DFT results

We ran r2SCAN+rVV10//rev-vdW-DF2 on the reaction 1/3 Ru3(CO)12(g) + 4 N2O(g) → Ru(s) + 4 CO2(g) + 4 N2(g) (remark: this method missed its lab check, putting depositions too far uphill) and found that its electronic reaction energy is -11.13 eV, its reaction free energy with each gas at 1 bar (200 °C) is -13.59 eV, its reaction free energy with each gas at 1 bar (300 °C) is -14.07 eV and its reaction free energy with each gas at 1 bar (400 °C) is -14.55 eV. We ran rev-vdW-DF2 on the reaction Mo(acac)3(g) + 3/2 SiH(CH3)3(g) → Mo(s) + 3 CH3CHCHC(CH3)O(g) + 3/2 SiH2(CH3)2(g) + 3/2 CO2(g) (acac: acetylacetonate) (remark: this method missed its lab check, putting depositions too far uphill) and found that its electronic reaction energy is 3.31 eV, its reaction free energy with each gas at 1 bar (200 °C) is 0.19 eV, its reaction free energy with each gas at 1 bar (300 °C) is -0.40 eV and its reaction free energy with each gas at 1 bar (400 °C) is -0.99 eV. When the reaction RhH(PF3)4(g) → Rh(s) + 4 PF3(g) + 1/2 H2(g) is calculated with RPBE//rev-vdW-DF2 (remark: this method missed its lab check, putting depositions too far uphill), the electronic reaction energy is 1.55 eV, the reaction free energy with each gas at 1 bar (200 °C) is -1.27 eV, the reaction free energy with each gas at 1 bar (300 °C) is -1.80 eV and the reaction free energy with each gas at 1 bar (400 °C) is -2.32 eV. We ran optB88-vdW//rev-vdW-DF2 on the reaction Ir(MeCp)(chd)(g) → Ir(s) + chd(g) + cyclo[C(CH2)CHCHCHCH](g) + 1/2 H2(g) (chd: 1,3-cyclohexadiene) (remark: this method missed its lab check, putting depositions too far uphill) and found that its electronic reaction energy is 0.69 eV, its reaction free energy with each gas at 1 bar (200 °C) is -0.66 eV, its reaction free energy with each gas at 1 bar (300 °C) is -0.90 eV and its reaction free energy with each gas at 1 bar (400 °C) is -1.15 eV. When the reaction 2 Ir(acac)3(g) + 9 Al(N(CH3)2)3(g) → Ir2Al9(s) + 15 CH3NCH2(g) + 12 C2H4(g) + 12 HCN(g) + 12 CO(g) + 45/2 H2(g) + 6 CH4(g) (acac: acetylacetonate) is calculated with r2SCAN+rVV10//rev-vdW-DF2 (remark: this method missed its lab check, putting depositions too far uphill), the electronic reaction energy is 67.63 eV, the reaction free energy with each gas at 1 bar (200 °C) is 9.78 eV, the reaction free energy with each gas at 1 bar (300 °C) is -0.41 eV and the reaction free energy with each gas at 1 bar (400 °C) is -10.59 eV. When the reaction Co(tmeda)Cl2(g) + 3/2 Si2H6(g) → CoSi2(s) + tmeda(g) + SiCl2(g) + 9/2 H2(g) (tmeda: tetramethylethylenediamine) is calculated with RPBE//rev-vdW-DF2 (remark: this method missed its lab check, putting depositions too far uphill), the electronic reaction energy is -1.02 eV, the reaction free energy with each gas at 1 bar (200 °C) is -3.43 eV, the reaction free energy with each gas at 1 bar (300 °C) is -3.86 eV and the reaction free energy with each gas at 1 bar (400 °C) is -4.31 eV. We ran optB88-vdW//rev-vdW-DF2 on the reaction Ru(chd)(CO)3(g) + SiCl4(g) + H2(g) → RuSi(s) + C6H6(g) + 3 CO(g) + 4 HCl(g) (chd: 1,3-cyclohexadiene) (remark: this method missed its lab check, putting depositions too far uphill) and found that its electronic reaction energy is 4.59 eV, its reaction free energy with each gas at 1 bar (200 °C) is 0.75 eV, its reaction free energy with each gas at 1 bar (300 °C) is 0.03 eV and its reaction free energy with each gas at 1 bar (400 °C) is -0.68 eV. When the reaction Mo(CO)6(g) + 2 SiHCl3(g) + 2 H2(g) → MoSi2(s) + 6 CO(g) + 6 HCl(g) is calculated with optB88-vdW//rev-vdW-DF2 (remark: this method missed its lab check, putting depositions too far uphill), the electronic reaction energy is 8.68 eV, the reaction free energy with each gas at 1 bar (200 °C) is 3.64 eV, the reaction free energy with each gas at 1 bar (300 °C) is 2.66 eV and the reaction free energy with each gas at 1 bar (400 °C) is 1.70 eV.